Formula & Symmetry & Case & Functional & Remark & Result \\
\hline
RbNaGeAs$_{2}$ & Ima2, No. 46 & - & HSE06@PBE & - & calculated smallest direct gap 1.411 eV \\
Fe3Co2Ni & P4/mmm & +1% uniaxial strain along [001] & DFT-LDA & doubtful: the average over energy may be far from the value at the Fermi level itself, and can even change the other way & density of states within about 0.2 eV of the Fermi level 1.180 states/eV per atom; spin polarisation near the Fermi level -71.91 % \\
Ge$_{2}$STe & Pm, No. 6 & +0.8% (001) biaxial strain & DFT (PBE) & without LO-TO splitting & top optical phonon 260 cm-1 \\
monoclinic Ga$_{2}$O$_{3}$ & - & uniaxial strain ∥ [100]: +3% & DFT (PBEsol) & - & longest distance from Ga to its first shell of neighbours 2.069 Å; mean transverse strain -0.891 % \\
SrHfCu$_{10}$ & P6/mmm, No. 191 & - & DFT-LDA & - & bulk modulus 148 GPa \\
tetragonal ZrO$_{2}$ & - & uniaxial strain ∥ [110]: -0.5% & DFT (PBE) & - & mean transverse strain 0.108 % \\
BaSiF$_{6}$ & P2/m, No. 10 & same cell size and shape as BaTiF$_{6}$ & r2SCAN meta-GGA & doubtful & hole mass (harmonic mean over directions) 8.266 m_e \\
CrF$_{2}$ & P4$_{2}$/mnm, No. 136 & - & DFT (PBEsol) & not the ground state & net moment 0.00 μB/atom \\
SiGe & Cm, No. 8 & uniaxial strain ∥ [010]: +2.4% & DFT-LDA & - & hole mass (harmonic mean over directions) 0.132 m_e \\
CdZn$_{2}$O$_{3}$ & Cm, No. 8 & - & SevenNet-0 (machine-learned potential) & - & volume 13.9 Å³/atom \\
jadeite (NaAlSi2O6) & C2/c & - & r2SCAN meta-GGA & - & hole mass (harmonic mean over directions) 2.613 m_e \\
CaSb$_{2}$TiS$_{6}$ & R3, No. 146 & - & SevenNet-l3i5 (machine-learned potential) & without LO-TO splitting & top optical phonon 319 cm-1 \\
GeSi$_{3}$ & R3m, No. 160 & (0001)-plane biaxial strain: +2.4%, cell clamped out of plane & GW (G0W0 from PBE) & - & calculated smallest direct gap 1.222 eV \\
V3NbC3Si & Immm & - & PET-OMAD-S (machine-learned potential) & - & lowest optical phonon at the zone centre (negative if imaginary) -104.9 cm⁻¹ \\
Sn$_{3}$ZnO$_{4}$ & Pmm2, No. 25 & +3% (001) biaxial strain & PBE0@PBE & - & calculated band gap 2.10 eV \\
Cu$_{5}$CoSn$_{2}$ & Pmm2, No. 25 & at 2.5 GPa & DFT (PBE) & - & lattice constant a 4.293 Å; lattice constant b 5.353 Å; lattice constant c 4.843 Å; density 9.161 g/cm³; mean distance to the nearest neighbour 2.595 Å \\